compound, symmetry, theory, remark, result
orthorhombic Cs2MnS2, No. 72, r2SCAN+rVV10, -, electron effective mass 0.81 mₑ
rhombohedral FeIrSb2Ti2, No. 160, DFT-r2SCAN, -, absolute value of the spin moment μ_S at the Fe site (SOC included) 1.89 μB; net spin magnetisation including spin-orbit coupling 0.94 μB per formula unit
SrPdP, P-6m2, DFT-r2SCAN, -, volume-specific absorption cross-section σ_abs/V of a small sphere in H₂O (400–700 nm) 28 μm²/μm³; volume-specific absorption cross-section σ_abs/V of a small sphere in H₂O (700–1350 nm) 6.6 μm²/μm³
rhombohedral CrMo2O6V, No. 146, r2SCAN+U, -, 2p-projected electron count per O site in the occupied bands 5.0; occupied O 2p band center relative to the valence band maximum -4.40 eV
tetragonal Ag4MgSn3Sr2, No. 115, DFT-r2SCAN, "metallic, and in good metals electrons carry most of the heat", bulk-to-shear modulus ratio 2.92; longitudinal wave speed c_L 3.51 km/s; transverse sound velocity 1.70 km/s; average sound velocity 1.91 km/s; T_D 194 K; κ_min 0.45 W/(m K)
tetragonal CaClCsI2, No. 123, r2SCAN+rVV10, -, minimum Ca–Cl interatomic distance 2.65 Å; minimum Ca–I interatomic distance 3.09 Å; minimum Cs–I interatomic distance 4.07 Å
hexagonal B2MgRh3, No. 191, DFT-r2SCAN, -, average Bader volume of Mg 6.4 Å^3; average Bader volume of Rh 18.0 Å^3; average Bader volume of B 7.3 Å^3
tetragonal Ti5WZn4, No. 123, DFT-r2SCAN, -, 3d-projected electron count per Ti site in the occupied bands 3.1; occupied Ti 3d band centre relative to E_F -1.52 eV; 5d-projected electron count per W site in the occupied bands 5.2; occupied W 5d band centre relative to E_F -1.83 eV; 3d-projected electron count per Zn site in the occupied bands 9.9; occupied Zn 3d band centre relative to E_F -7.30 eV